DFT results

WMoSe4, nanosheet, in-plane uniaxial ε = +0.75%, ⊥ shortest lattice translation by PET-MAD-S 1.6 (machine-learned potential) (remark: without LO-TO splitting) → ω_max(Γ) 339 cm^-1